| Formula | Symmetry | Case | Theory | Result |
|---|---|---|---|---|
| Nb$_{2}$Mo$_{4}$IrPt intermetallic | Pm, no. 6 | ε_[010] = -0.8%, uniaxial | PET-OMAD-S (machine-learned potential) | strain energy E$_{s}$ 1.154 meV per atom; uniaxial normal stress (compression negative) -2.913 GPa |
| GeSi$_{2}$O$_{6}$ | C2, no. 5 | under biaxial strain of +1.2% in the (010) plane | PET-OMAD-S (machine-learned potential) | strain energy E$_{s}$ 1.172 meV per atom; half-trace of the in-plane stress tensor (compression negative) 1.161 GPa |
| FePtNi$_{6}$ intermetallic | Pmm2, no. 25 | under biaxial strain of +1.5% in the (001) plane | PET-OMat-S (machine-learned potential) | strain energy E$_{s}$ 5.127 meV per atom; half-trace of the in-plane stress tensor (compression negative) 4.643 GPa |
| CdZn2S3 | P3m1 | +2.4% biaxial strain in the (0001) plane, other dimensions held | Stillinger-Weber (force field) | strain energy E$_{s}$ 14.82 meV per atom; half-trace of the in-plane stress tensor (compression negative) 4.478 GPa |
| W4Mo3 | C2/m | +0.75% uniaxial strain along [001] | PET-OMat-S (machine-learned potential) | strain energy E$_{s}$ 0.963 meV per atom; uniaxial normal stress (compression negative) 2.555 GPa |
| cesium cobalt bromide Cs$_{3}$CoBr$_{5}$ | I4/mcm, no. 140 | under biaxial strain of -2% in the (001) plane | SevenNet-0 (machine-learned potential) | strain energy E$_{s}$ 1.265 meV per atom; half-trace of the in-plane stress tensor (compression negative) -0.245 GPa |
| W$_{4}$S$_{3}$Se$_{5}$ | P3m1, no. 156 | biaxially strained by +2% in the (0001) plane, cell otherwise fixed | PET-OMat-S+D3(BJ) (machine-learned potential) | strain energy E$_{s}$ 11.62 meV per atom; half-trace of the in-plane stress tensor (compression negative) 4.699 GPa |
| SnSSe | P2/m, no. 10 | ε_[001] = +2%, uniaxial | PBE+D3(BJ) | strain energy E$_{s}$ 2.903 meV per atom; uniaxial normal stress (compression negative) 1.918 GPa |